Calculated properties

Q: What does hybrid DFT (HSE06) give for orthorhombic MoYO3 in #62 (remark: not the ground state)?
A: The first-shell Y bond distance (max.) is 2.820 Å.

Q: What does DFT (r2SCAN) give for monoclinic ScYO4 in #8 (-1% (010) biaxial strain)?
A: The first-shell Y bond distance (max.) is 2.368 Å and the strain perpendicular to the (010) plane is 1.178 %.

Q: What does DFT (r2SCAN) give for CrB-type YSi (-3% strain applied along the [010] axis)?
A: The first-shell Y bond distance (max.) is 3.094 Å and the mean transverse strain ε_trans is 0.445 %.